Computed values

When Cr1 Ir1 in P4/mmm is calculated with PBEsol, the volume is 12.8 Å³ per atom.